r²SCAN predicts that Cu3SeBr2 in Imm2 has a crystal density of 5.40 g/cm^3, a signed distance to the hull of all other phases (positive above) of 31 meV/atom, an E_coh per atom of 3.11 eV atom⁻¹ and an electronic DOS g(E_F) of 0.52 per eV per atom.

r²SCAN gives FeIrO4 in P2/c a crystal density of 8.43 g/cm^3, a signed distance to the hull of all other phases (positive above) of 49 meV/atom, an E_coh per atom of 5.00 eV atom⁻¹ and an electronic DOS g(E_F) of 0.38 per eV per atom.

r²SCAN predicts that Sc2Mg3Os in P4/mmm has a crystal density of 4.66 g/cm^3, a signed distance to the hull of all other phases (positive above) of -4 meV/atom, an E_coh per atom of 3.79 eV atom⁻¹ and an electronic DOS g(E_F) of 0.38 per eV per atom.

r²SCAN predicts that Sr2NiIr2 in Immm has a crystal density of 9.41 g/cm^3, a signed distance to the hull of all other phases (positive above) of 30 meV/atom, an E_coh per atom of 4.76 eV atom⁻¹ and an electronic DOS g(E_F) of 0.43 per eV per atom.